{"compound": "Cs2K2Ta3BiO12", "space_group": "Fmmm", "method": "HSE", "calculated energy band gap [eV]": 1.38}